Calculated properties

We ran r2SCAN on Ni12Ga3Sn in P4/mmm and found that its ρλ product along the least favorable axis is 21.6 ×10⁻¹⁶ Ω m² and its spin polarisation of the current is 16 %.
We ran r2SCAN on molybdenum nickel phosphide (MoNiP2) in P63/mmc and found that its ρλ product along the least favorable axis is 21.2 ×10⁻¹⁶ Ω m².
When the Ba-Pt-Au-Ga compound Ba2Pt3AuGa4 in P-4m2 is calculated with r2SCAN, the ρλ product along the least favorable axis is 43.1 ×10⁻¹⁶ Ω m².
When the Mg-Ti-Ta compound MgTiTa in P4/nmm is calculated with r2SCAN, the ρλ product along the least favorable axis is 24.3 ×10⁻¹⁶ Ω m².
We ran r2SCAN+rVV10 on manganese iridium telluride (Mn2IrTe6) in P-31m and found that its ρλ product along the least favorable axis is 46.9 ×10⁻¹⁶ Ω m².
When lanthanum cobalt rhodium phosphide (La2CoRh4P3) in P-4m2 is calculated with r2SCAN, the ρλ product along the least favorable axis is 58.2 ×10⁻¹⁶ Ω m² and the spin polarisation of the current is 32 %.
When cesium chromium chloride (Cs3CrCl7) in P21/c is calculated with r2SCAN+U+rVV10, the ρλ product along the least favorable axis is 523 ×10⁻¹⁶ Ω m² and the spin polarisation of the current is 99 %.
When the Rh-Pd-Al compound Rh2PdAl8 in P-1 is calculated with r2SCAN, the ρλ product along the least favorable axis is 23.2 ×10⁻¹⁶ Ω m².
We ran r2SCAN on the La-Cu-Ga compound La4CuGa in P21/m and found that its ρλ product along the least favorable axis is 26.6 ×10⁻¹⁶ Ω m².
We ran r2SCAN on the Ba-La-Mg-Ru compound BaLaMg2Ru in P4/mmm and found that its ρλ product along the least favorable axis is 19.3 ×10⁻¹⁶ Ω m².
We ran r2SCAN on the Sr-Sc-Pt-Al compound SrScPt2Al in I-4m2 and found that its ρλ product along the least favorable axis is 18.5 ×10⁻¹⁶ Ω m².
When the Ca-Ag-Zn compound Ca2AgZn3 in Fmmm is calculated with r2SCAN, the ρλ product along the least favorable axis is 16.3 ×10⁻¹⁶ Ω m².
We ran r2SCAN on the Ti-Pt-Zn compound TiPt2Zn2 in Cmmm and found that its ρλ product along the least favorable axis is 27.6 ×10⁻¹⁶ Ω m².
We ran r2SCAN on the Y-Ru-Sn compound Y2RuSn2 in C2/m and found that its ρλ product along the least favorable axis is 61.7 ×10⁻¹⁶ Ω m².
We ran r2SCAN on iridium aluminum germanide (IrAl4Ge) in I41/amd and found that its ρλ product along the least favorable axis is 17.5 ×10⁻¹⁶ Ω m².
When zirconium arsenide (Zr3As2) in Pnma is calculated with r2SCAN, the ρλ product along the least favorable axis is 39.8 ×10⁻¹⁶ Ω m².